{"compound": "MnPd4Cu4", "system": "(110) film, about 11 Å thick (on the ordered crystal's own axes)", "method": "PBEsol", "calculated band gap [eV]": 0.00}
{"compound": "ZrAg4", "system": "(110) thin film, thickness ≈ 14 Å, indexed as {210} in the underlying cubic cell, Cu substituted for the outermost Ag", "method": "HSE06", "calculated band gap [eV]": 0.00}
{"compound": "HfIn2", "system": "(010) thin film, film thickness ~14 Å", "method": "r²SCAN", "calculated band gap [eV]": 0.00}
{"compound": "Zr3TiVN5", "space_group": "Imm2", "system": "(010) slab, slab thickness = 4.4 Å", "method": "PBEsol+DMFT", "remark": "not the ground state", "calculated band gap [eV]": 0.00}
{"compound": "Sc4PdIn3", "space_group": "P4/mmm", "system": "(110) slab, slab thickness = 11.6 Å", "method": "GAM", "calculated band gap [eV]": 0.00}
{"compound": "WRu2Si", "space_group": "P4/mmm", "method": "HSEsol+SOC", "calculated band gap [eV]": 0.00}
{"compound": "SrMgAu2Ge2", "space_group": "P-3m1", "system": "(11-20) slab, slab thickness = 11.1 Å", "method": "r2SCAN+SOC", "calculated band gap [eV]": 0.00}
{"compound": "Co2PtNi2", "system": "(001) thin film, thickness ≈ 8 Å, indexed as {110} in the underlying tetragonal cell, Fe substituted for the outermost Co", "method": "HISS", "calculated band gap [eV]": 0.00}